Simulation summary

1. Nb₄Ru₅Co [C2/m, no. 12]: DFT-r2SCAN E_form -0.2 eV per atom